Relaxed structures from a DFT study of these cases, among others:
- a parallel bilayer of CdCl2 on HfSe2 in AbC AbC stacking; sites lettered from the bottom, anions in capitals, strained to a common lattice
- a parallel bilayer of CdCl2 on HfSe2 in AbC BcA stacking; sites lettered from the bottom, anions in capitals, strained to a common lattice
- a parallel bilayer of CdCl2 on HfSe2 midway between AbC AbC and AbC BcA stacking; sites lettered from the bottom, anions in capitals, strained to a common lattice
- a parallel bilayer of CdCl2 on HfSe2 in AbC CaB stacking; sites lettered from the bottom, anions in capitals, strained to a common lattice
- a parallel bilayer of CdCl2 on HfSe2 sliding from AbC AbC to AbC BcA stacking; sites lettered from the bottom, anions in capitals, strained to a common lattice
- a parallel bilayer of CdCl2 on HfSe2 with its upper layer shifted 1/6 of the cell's long diagonal from AbC CaB stacking; sites lettered from the bottom, anions in capitals, strained to a common lattice
- a parallel bilayer of CdCl2 on HfSe2 with its upper layer shifted 5/12 of the cell's long diagonal from AbC CaB stacking; sites lettered from the bottom, anions in capitals, strained to a common lattice
- a parallel bilayer of CdCl2 on HfSe2 with its upper layer shifted 7/12 of the cell's long diagonal from AbC CaB stacking; sites lettered from the bottom, anions in capitals, strained to a common lattice

They can include metastable forms, forms that only their symmetry keeps from distorting, and reference structures, such as a clean host or a free molecule. Many lattices were held, and may come from another functional.

A free-standing sheet (1 Cd, 2 Cl, 1 Hf and 2 Se atoms), relaxed in r2SCAN+rVV10:
6
Lattice="3.2638 -1.8844 0 3.2638 1.8844 0 0 0 24" pbc="T T F"
Se 0 0 7.118
Hf 2.176 0 8.668
Se 4.352 0 10.217
Cl 4.352 0 13.934
Cd 0 0 15.408
Cl 2.176 0 16.882

A free-standing sheet (1 Cd, 2 Cl, 1 Hf and 2 Se atoms), relaxed in r2SCAN+rVV10 with the layers' lateral shift held:
6
Lattice="3.2638 -1.8844 0 3.2638 1.8844 0 0 0 24" pbc="T T F"
Se 0.001 0 7.246
Hf 2.178 0 8.796
Se 4.348 0 10.345
Cl 5.452 0 13.805
Cd 1.085 0 15.279
Cl 3.254 0 16.754

A free-standing sheet (1 Cd, 2 Cl, 1 Hf and 2 Se atoms), relaxed in r2SCAN+rVV10:
6
Lattice="3.2638 -1.8844 0 3.2638 1.8844 0 0 0 24" pbc="T T F"
Se 0 0 7.43
Hf 2.176 0 8.98
Se 4.352 0 10.53
Cl 0 0 13.622
Cd 2.176 0 15.094
Cl 4.352 0 16.569

A free-standing sheet (1 Cd, 2 Cl, 1 Hf and 2 Se atoms), relaxed in r2SCAN+rVV10 with the layers' lateral shift held:
6
Lattice="3.2638 -1.8844 0 3.2638 1.8844 0 0 0 24" pbc="T T F"
Se 6.527 0 7.395
Hf 2.175 0 8.945
Se 4.354 0 10.494
Cl 0.538 0 13.658
Cd 2.722 0 15.13
Cl 4.901 0 16.605

A free-standing sheet (1 Cd, 2 Cl, 1 Hf and 2 Se atoms), relaxed in r2SCAN+rVV10 with the layers' lateral shift held:
6
Lattice="3.2638 -1.8844 0 3.2638 1.8844 0 0 0 24" pbc="T T F"
Se 0 0 7.364
Hf 2.176 0 8.914
Se 4.352 0 10.464
Cl 1.086 0 13.688
Cd 3.265 0 15.16
Cl 5.441 0 16.635

A free-standing sheet (1 Cd, 2 Cl, 1 Hf and 2 Se atoms), relaxed in r2SCAN+rVV10 with the layers' lateral shift held:
6
Lattice="3.2638 -1.8844 0 3.2638 1.8844 0 0 0 24" pbc="T T F"
Se 0 0 7.375
Hf 2.177 0 8.925
Se 4.351 0 10.475
Cl 1.634 0 13.677
Cd 3.807 0 15.149
Cl 5.982 0 16.624

A free-standing sheet (1 Cd, 2 Cl, 1 Hf and 2 Se atoms), relaxed in r2SCAN+rVV10:
6
Lattice="3.2638 -1.8844 0 3.2638 1.8844 0 0 0 24" pbc="T T F"
Se 0 0 7.399
Hf 2.176 0 8.949
Se 4.352 0 10.498
Cl 2.176 0 13.654
Cd 4.352 0 15.126
Cl 0 0 16.6

A free-standing sheet (1 Cd, 2 Cl, 1 Hf and 2 Se atoms), relaxed in r2SCAN+rVV10 with the layers' lateral shift held:
6
Lattice="3.2638 -1.8844 0 3.2638 1.8844 0 0 0 24" pbc="T T F"
Se 6.527 0 7.241
Hf 2.174 0 8.791
Se 4.355 0 10.34
Cl 3.253 0 13.811
Cd 5.442 0 15.284
Cl 1.096 0 16.759

A free-standing sheet (1 Cd and 2 Cl atoms), relaxed in rev-vdW-DF2:
3
Lattice="3.2611 -1.8828 0 3.2611 1.8828 0 0 0 17" pbc="T T F"
Cl 0 0 7.006
Cd 2.174 0 8.5
Cl 4.348 0 9.994

A free-standing sheet (1 Cd, 2 Cl, 1 Hf and 2 Se atoms), relaxed in rev-vdW-DF2:
6
Lattice="3.2611 -1.8828 0 3.2611 1.8828 0 0 0 24" pbc="T T F"
Se 0 0 7.117
Hf 2.174 0 8.685
Se 4.348 0 10.253
Cl 4.348 0 13.894
Cd 0 0 15.389
Cl 2.174 0 16.884

A free-standing sheet (1 Cd, 2 Cl, 1 Hf and 2 Se atoms), relaxed in rev-vdW-DF2 with the layers' lateral shift held:
6
Lattice="3.2611 -1.8828 0 3.2611 1.8828 0 0 0 24" pbc="T T F"
Se 0.001 0 7.235
Hf 2.177 0 8.803
Se 4.344 0 10.371
Cl 5.449 0 13.777
Cd 1.084 0 15.272
Cl 3.25 0 16.766

A free-standing sheet (1 Cd, 2 Cl, 1 Hf and 2 Se atoms), relaxed in rev-vdW-DF2:
6
Lattice="3.2611 -1.8828 0 3.2611 1.8828 0 0 0 24" pbc="T T F"
Se 0 0 7.418
Hf 2.174 0 8.986
Se 4.348 0 10.555
Cl 0 0 13.595
Cd 2.174 0 15.088
Cl 4.348 0 16.582

A free-standing sheet (1 Cd, 2 Cl, 1 Hf and 2 Se atoms), relaxed in rev-vdW-DF2 with the layers' lateral shift held:
6
Lattice="3.2611 -1.8828 0 3.2611 1.8828 0 0 0 24" pbc="T T F"
Se 6.521 0 7.383
Hf 2.173 0 8.951
Se 4.35 0 10.519
Cl 0.535 0 13.629
Cd 2.72 0 15.123
Cl 4.898 0 16.617

A free-standing sheet (1 Cd, 2 Cl, 1 Hf and 2 Se atoms), relaxed in rev-vdW-DF2 with the layers' lateral shift held:
6
Lattice="3.2611 -1.8828 0 3.2611 1.8828 0 0 0 24" pbc="T T F"
Se 0 0 7.348
Hf 2.174 0 8.916
Se 4.349 0 10.485
Cl 1.084 0 13.664
Cd 3.262 0 15.158
Cl 5.438 0 16.652

A free-standing sheet (1 Cd, 2 Cl, 1 Hf and 2 Se atoms), relaxed in rev-vdW-DF2 with the layers' lateral shift held:
6
Lattice="3.2611 -1.8828 0 3.2611 1.8828 0 0 0 24" pbc="T T F"
Se 0 0 7.359
Hf 2.175 0 8.927
Se 4.347 0 10.495
Cl 1.632 0 13.654
Cd 3.804 0 15.147
Cl 5.977 0 16.641

A free-standing sheet (1 Cd, 2 Cl, 1 Hf and 2 Se atoms), relaxed in rev-vdW-DF2:
6
Lattice="3.2611 -1.8828 0 3.2611 1.8828 0 0 0 24" pbc="T T F"
Se 0 0 7.379
Hf 2.174 0 8.947
Se 4.348 0 10.516
Cl 2.174 0 13.633
Cd 4.348 0 15.127
Cl 0 0 16.621

A free-standing sheet (1 Cd, 2 Cl, 1 Hf and 2 Se atoms), relaxed in rev-vdW-DF2 with the layers' lateral shift held:
6
Lattice="3.2611 -1.8828 0 3.2611 1.8828 0 0 0 24" pbc="T T F"
Se 6.521 0 7.229
Hf 2.172 0 8.797
Se 4.351 0 10.365
Cl 3.25 0 13.783
Cd 5.438 0 15.278
Cl 1.096 0 16.772

A free-standing sheet (1 Cd and 2 Cl atoms), relaxed in optB86b-vdW:
3
Lattice="3.254 -1.8787 0 3.254 1.8787 0 0 0 17" pbc="T T F"
Cl 0 0 7.004
Cd 2.169 0 8.5
Cl 4.339 0 9.996

A free-standing sheet (1 Cd, 2 Cl, 1 Hf and 2 Se atoms), relaxed in optB86b-vdW:
6
Lattice="3.254 -1.8787 0 3.254 1.8787 0 0 0 24" pbc="T T F"
Se 0 0 7.115
Hf 2.169 0 8.687
Se 4.339 0 10.258
Cl 4.339 0 13.892
Cd 0 0 15.389
Cl 2.169 0 16.885

A free-standing sheet (1 Cd, 2 Cl, 1 Hf and 2 Se atoms), relaxed in optB86b-vdW with the layers' lateral shift held:
6
Lattice="3.254 -1.8787 0 3.254 1.8787 0 0 0 24" pbc="T T F"
Se 0.001 0 7.231
Hf 2.172 0 8.803
Se 4.335 0 10.374
Cl 5.438 0 13.776
Cd 1.081 0 15.273
Cl 3.243 0 16.769

A free-standing sheet (1 Cd, 2 Cl, 1 Hf and 2 Se atoms), relaxed in optB86b-vdW:
6
Lattice="3.254 -1.8787 0 3.254 1.8787 0 0 0 24" pbc="T T F"
Se 0 0 7.41
Hf 2.169 0 8.982
Se 4.339 0 10.553
Cl 0 0 13.598
Cd 2.169 0 15.093
Cl 4.339 0 16.59

A free-standing sheet (1 Cd, 2 Cl, 1 Hf and 2 Se atoms), relaxed in optB86b-vdW with the layers' lateral shift held:
6
Lattice="3.254 -1.8787 0 3.254 1.8787 0 0 0 24" pbc="T T F"
Se 6.507 0 7.377
Hf 2.168 0 8.949
Se 4.341 0 10.52
Cl 0.534 0 13.631
Cd 2.714 0 15.127
Cl 4.887 0 16.623

A free-standing sheet (1 Cd, 2 Cl, 1 Hf and 2 Se atoms), relaxed in optB86b-vdW with the layers' lateral shift held:
6
Lattice="3.254 -1.8787 0 3.254 1.8787 0 0 0 24" pbc="T T F"
Se 0 0 7.342
Hf 2.169 0 8.914
Se 4.339 0 10.485
Cl 1.081 0 13.666
Cd 3.255 0 15.162
Cl 5.426 0 16.658

A free-standing sheet (1 Cd, 2 Cl, 1 Hf and 2 Se atoms), relaxed in optB86b-vdW with the layers' lateral shift held:
6
Lattice="3.254 -1.8787 0 3.254 1.8787 0 0 0 24" pbc="T T F"
Se 0 0 7.353
Hf 2.17 0 8.924
Se 4.338 0 10.496
Cl 1.629 0 13.655
Cd 3.796 0 15.151
Cl 5.964 0 16.647

A free-standing sheet (1 Cd, 2 Cl, 1 Hf and 2 Se atoms), relaxed in optB86b-vdW:
6
Lattice="3.254 -1.8787 0 3.254 1.8787 0 0 0 24" pbc="T T F"
Se 0 0 7.374
Hf 2.169 0 8.946
Se 4.339 0 10.518
Cl 2.169 0 13.634
Cd 4.339 0 15.129
Cl 0 0 16.626

A free-standing sheet (1 Cd, 2 Cl, 1 Hf and 2 Se atoms), relaxed in optB86b-vdW with the layers' lateral shift held:
6
Lattice="3.254 -1.8787 0 3.254 1.8787 0 0 0 24" pbc="T T F"
Se 6.507 0 7.226
Hf 2.167 0 8.797
Se 4.342 0 10.368
Cl 3.242 0 13.781
Cd 5.426 0 15.278
Cl 1.094 0 16.775

A free-standing sheet (1 Cd and 2 Cl atoms), relaxed in LDA:
3
Lattice="3.2027 -1.8491 0 3.2027 1.8491 0 0 0 17" pbc="T T F"
Cl 0 0 7.042
Cd 2.135 0 8.5
Cl 4.27 0 9.958

A free-standing sheet (1 Cd, 2 Cl, 1 Hf and 2 Se atoms), relaxed in LDA:
6
Lattice="3.2027 -1.8491 0 3.2027 1.8491 0 0 0 24" pbc="T T F"
Se 0 0 7.204
Hf 2.135 0 8.759
Se 4.27 0 10.315
Cl 4.27 0 13.879
Cd 0 0 15.339
Cl 2.135 0 16.797

A free-standing sheet (1 Cd, 2 Cl, 1 Hf and 2 Se atoms), relaxed in LDA with the layers' lateral shift held:
6
Lattice="3.2027 -1.8491 0 3.2027 1.8491 0 0 0 24" pbc="T T F"
Se 0.001 0 7.332
Hf 2.137 0 8.887
Se 4.268 0 10.443
Cl 5.347 0 13.751
Cd 1.065 0 15.211
Cl 3.196 0 16.669

A free-standing sheet (1 Cd, 2 Cl, 1 Hf and 2 Se atoms), relaxed in LDA:
6
Lattice="3.2027 -1.8491 0 3.2027 1.8491 0 0 0 24" pbc="T T F"
Se 0 0 7.531
Hf 2.135 0 9.087
Se 4.27 0 10.644
Cl 0 0 13.55
Cd 2.135 0 15.011
Cl 4.27 0 16.469

A free-standing sheet (1 Cd, 2 Cl, 1 Hf and 2 Se atoms), relaxed in LDA with the layers' lateral shift held:
6
Lattice="3.2027 -1.8491 0 3.2027 1.8491 0 0 0 24" pbc="T T F"
Se 6.405 0 7.493
Hf 2.134 0 9.049
Se 4.272 0 10.606
Cl 0.527 0 13.589
Cd 2.671 0 15.049
Cl 4.809 0 16.507

A free-standing sheet (1 Cd, 2 Cl, 1 Hf and 2 Se atoms), relaxed in LDA with the layers' lateral shift held:
6
Lattice="3.2027 -1.8491 0 3.2027 1.8491 0 0 0 24" pbc="T T F"
Se 0 0 7.451
Hf 2.135 0 9.006
Se 4.271 0 10.563
Cl 1.064 0 13.631
Cd 3.203 0 15.092
Cl 5.34 0 16.55

A free-standing sheet (1 Cd, 2 Cl, 1 Hf and 2 Se atoms), relaxed in LDA with the layers' lateral shift held:
6
Lattice="3.2027 -1.8491 0 3.2027 1.8491 0 0 0 24" pbc="T T F"
Se 0 0 7.46
Hf 2.136 0 9.015
Se 4.27 0 10.572
Cl 1.602 0 13.623
Cd 3.736 0 15.083
Cl 5.871 0 16.541

A free-standing sheet (1 Cd, 2 Cl, 1 Hf and 2 Se atoms), relaxed in LDA:
6
Lattice="3.2027 -1.8491 0 3.2027 1.8491 0 0 0 24" pbc="T T F"
Se 0 0 7.485
Hf 2.135 0 9.039
Se 4.27 0 10.597
Cl 2.135 0 13.598
Cd 4.27 0 15.058
Cl 0 0 16.516

A free-standing sheet (1 Cd, 2 Cl, 1 Hf and 2 Se atoms), relaxed in LDA with the layers' lateral shift held:
6
Lattice="3.2027 -1.8491 0 3.2027 1.8491 0 0 0 24" pbc="T T F"
Se -0.001 0 7.323
Hf 2.134 0 8.878
Se 4.272 0 10.434
Cl 3.196 0 13.76
Cd 5.339 0 15.22
Cl 1.073 0 16.678

A free-standing sheet (1 Cd, 2 Cl, 1 Hf and 2 Se atoms), relaxed in r2SCAN+rVV10 with the layers' lateral shift held:
6
Lattice="3.2638 -1.8844 0 3.2638 1.8844 0 0 0 24" pbc="T T F"
Se 3.264 1.882 7.315
Hf 2.176 -0.001 8.865
Se 4.352 0.004 10.414
Cl 1.086 0.462 13.738
Cd 3.265 0.473 15.211
Cl 5.441 0.478 16.686
